Calculated properties

Compound, Symmetry, System, Method, Remark, Result
Rh8Sn, I4/mmm, "(100) surface, 8.1 Å film", optPBE-vdW, -, electronic DOS in a window of about ±0.2 eV centered on the Fermi energy 1.794 states/eV per atom
Ca2NiC2, P-3m1, "(010) surface, 4.4 Å film", vdW-DF-C09, -, electronic DOS in a window of about ±0.2 eV centered on the Fermi energy 0.594 states/eV per atom
NbRh, P2₁/m, -, optPBE-vdW, -, electronic DOS in a window of about ±0.2 eV centered on the Fermi energy 0.765 states/eV per atom; average Fermi velocity 4.515 10⁵ m/s
TiFe₂Co₅, I4/mmm, "(100) surface plane, slab thickness = 9.6 Å", GGA-PBEsol, doubtful, electronic DOS in a window of about ±0.2 eV centered on the Fermi energy 0.975 states/eV per atom; spin polarisation in the vicinity of the Fermi level -58.44 %; largest local magnetic moment (spin contribution) 2.921 Bohr magnetons